At the r²SCAN+rVV10 level, the (001) surface of SnSiTe2 [Pm] (remark: may be polar) shows a surface energy of 0.35 J/m2. At the r2SCAN meta-GGA level, CaMg3O4 [Imm2, No. 44] shows a formation energy of -2.87 eV/atom.